DD-PBE0 on HSE06 geometries gives the Si-Ge pair (Si_Al–Ge_Al) in aluminum nitride (AlN) (charge -1, spin 1/2, about Cs symmetry, nucleus: N with 4 Al at 1.87 to 1.91 Å, 3.39 Å from the atom with the most spin, mean of 2 alike) (remark: this charge is never the stable one) an isotropic ¹⁴N hfcc of 10.1 MHz, a ¹⁴N anisotropic hyperfine constant b (A∥ = a + 2b) of 1.05 MHz, an e²Qq/h (¹⁴N) of -0.14 MHz and a Voronoi atomic spin population ρ of 0.033 electrons.

r2SCAN on HSE06 geometries predicts that Al on Ga's site next to Li on Ga's site in wurtzite GaN (P63mc) (charge 0, spin 1, about C1 symmetry, nucleus: N with 3 Ga at 1.95 Å and 1 Li at 2.32 Å, with the most spin, mean of 2 alike) (remark: in a test radical the isotropic part was over 25% off the all-electron value) has an isotropic ¹⁴N hfcc of 22.4 MHz and a ¹⁴N anisotropic hyperfine constant b (A∥ = a + 2b) of 15.5 MHz.

r2SCAN on HSE06 geometries predicts that Mg on B's site in BN (F-43m) (charge +1, spin 1, about C3v symmetry, nucleus: N with 4 B at 1.55 to 1.57 Å, 2.37 Å from the atom with the most spin, mean of 6 alike) (remark: probably depends on the cell's size; in a test radical the isotropic part was over 25% off the all-electron value) has an isotropic ¹⁴N hfcc of 2.25 MHz and a ¹⁴N anisotropic hyperfine constant b (A∥ = a + 2b) of 1.52 MHz.

DD-PBE0 on HSE06 geometries predicts that Si-site Tc (Tc_Si) in β-silicon nitride (charge +2, spin 1/2, about Cs symmetry, nucleus: N with 2 Si at 1.78 to 1.79 Å and 1 Tc at 1.83 Å, 1.83 Å from the atom with the most spin) has an isotropic ¹⁴N hfcc of -3.98 MHz, a ¹⁴N anisotropic hyperfine constant b (A∥ = a + 2b) of 2.28 MHz, an e²Qq/h (¹⁴N) of 0.90 MHz and a Voronoi atomic spin population ρ of 0.008 electrons.